Calculated properties

clean TiN(100), reaction MoO2Cl2 → MoO2Cl2* (between the inhibitors) at a full inhibitor layer of 1-hexyne (bound by BuCCH → C6H9* + ½ H2; 5.6 per nm²), less one molecule per cell,, surface cell area 1.78 nm², p = 10 Pa
functional: transition-state theory on rev-vdW-DF2//r²SCAN+rVV10
remark: not checked against measurements; from a constrained structure, not a true saddle; the top may be a constrained point on the way into the layer; with estimated vibrations
Arrhenius activation energy of the reaction from the adsorbed state (400 °C): 0.44 eV
log10 of the rate constant of the reaction from the adsorbed state in s⁻¹ (400 °C): 8.9
log10 of the reverse rate constant in s⁻¹ (400 °C): -14.6
log10 of the reaction probability per collision (400 °C): -4.5

Cu(111) (clean surface), reaction RuCp2 → C10H9Ru* + H* (by C-H scission; RuCp2 = bis(cyclopentadienyl)ruthenium) at a full inhibitor layer of acetic acid (bound by AcOH → C2H3O2* + ½ H2; 6.7 per nm²), less one molecule per cell,, surface cell area 1.48 nm², p = 10 Pa
functional: transition-state theory on optB88-vdW//r²SCAN+rVV10
remark: not checked against measurements; an unconfirmed saddle; the inhibitors move aside, over an unknown barrier; with estimated vibrations
Arrhenius activation energy of the reaction from the adsorbed state (250 °C): 2.60 eV
log10 of the rate constant of the reaction from the adsorbed state in s⁻¹ (250 °C): -12.4
log10 of the reverse rate constant in s⁻¹ (250 °C): 10.4
log10 of the reaction probability per collision (250 °C): -22.7